crystal & system & functional & remark & result \\
\hline
subsurface interstitial B under the Rh(100) surface & 1.7 B atoms/nm², most stable site 2.15 to 4.3 Å deep & rev-vdW-DF2 & - & lowest of three vibrational eigenfrequencies with only the B atom free to move 590 1/cm; vibrational wavenumber of B in the frozen host (intermediate mode of three) 628 1/cm; highest of three vibrational eigenfrequencies with only the B atom free to move 630 1/cm \\
one boron atom introduced into the amorphous Ta₂N structure & in one cell, at the most stable site, with nearby atoms Ta 2.30, Ta 2.33, Ta 2.40, Ta 2.42, Ta 2.43, Ta 2.44, Ta 2.56, Ta 2.62 Å away & r²SCAN & a most stable site has a host atom moved to another place, and a lower one may have been missed; a learned potential made the glass & vibration frequency of the softest of the three boron modes in a static host 489 1/cm; frequency of the second-lowest of the three boron vibrational modes with the host held fixed 515 1/cm; vibration frequency of the stiffest of the three boron modes in a static host 611 1/cm \\